DFT results

The etch step (*N)2SnF2 + H2O(g) → (*N)SnF2(OH) + *NH (H2O breaking the Sn-N back bond; once the site has reacted with 1 HF; Sn in place of the reacting Si atom; the site also has a dative bond to *NH2) on β-Si3N4(0001) with NH2 and NH coverages of 6.0 and 6.0 nm⁻² (supercell cross-section 1.50 nm²) was studied in HSE06-D3(BJ)//r2SCAN+rVV10, where its computed E_g of the thin slab before reaction, surface states included equals 4.42 eV, its HOMO level of the slab before the etch step (E_vac = 0) equals -5.31 eV, its LUMO level of the slab before the etch step (E_vac = 0) equals -0.89 eV and its computed band gap of the thin slab with adsorbed products, including surface states equals 4.70 eV.
Within HSE06-D3(BJ)//r2SCAN+rVV10, the etch step (*O)3Si(CH3) + HF(g) + NH3(g) → (*O)3SiF + CH4(g) + NH3(g) (HF replacing CH3, with NH3 as the proton's relay) on amorphous SiO2 slab with 4.1 Si-bound CH3 groups per nm² of surface (Si site with initial Si-O bond lengths of 1.62, 1.64 and 1.67 Å and Si-C of 1.85 Å, cleavage of the 1.85 Å bond, 1.45 nm² surface cell) (remark: one patch of a glass that a learned potential made; one site of one small amorphous model) is found to have a computed E_g of the thin slab before reaction, surface states included of 6.96 eV, a HOMO level of the slab before the etch step (E_vac = 0) of -7.94 eV, a LUMO level of the slab before the etch step (E_vac = 0) of -0.98 eV and a computed transition-state bandgap of the thin slab with surface states of 6.07 eV.
Within HSE06-D3(BJ)//r2SCAN+rVV10, the etch step (*Si)2(*SiCl)Si• + XeF2(g) → (*Si)2(*SiCl)SiF + XeF(g) (the dangling bond taking F from XeF2) on Si(100)-(2×1), with one Cl on each dimer atom (1.18 nm² cell) (remark: its k-points omit Γ, so the gap may be too wide) is found to have a computed E_g of the thin slab before reaction, surface states included of 1.48 eV, a HOMO level of the slab before the etch step (E_vac = 0) of -6.30 eV, a LUMO level of the slab before the etch step (E_vac = 0) of -4.83 eV, a computed thin-slab E_gap incl. surface states after reaction and desorption of any volatile product of 1.95 eV, a highest occupied energy level of the slab relative to vacuum after the reaction step and removal of any gaseous product of -6.61 eV and a vacuum-aligned lowest unoccupied level of the product slab, free of gaseous products of -4.66 eV.
The etch step (*Ge)(*GeH)(*Si)Si(OH) + HBr(g) → (*Ge)(*GeH)SiBr(OH) + *SiH (HBr breaking the Si-Si back bond) on Si0.5Ge0.5(100) with coadsorbed OH (on every dimer Si) and H (on every dimer Ge) in an alternating-side pattern along the row (reacting Si initially bonded to O (1.66 Å), Si (2.36 Å), Ge (2.40 Å) and Ge (2.47 Å), breaking the 2.36 Å bond, cell area 1.22 nm²) was studied in r2SCAN+rVV10 (remark: its k-points omit Γ, so the gap may be too wide; one random arrangement of the alloy), where its computed E_g of the thin slab before reaction, surface states included equals 1.49 eV.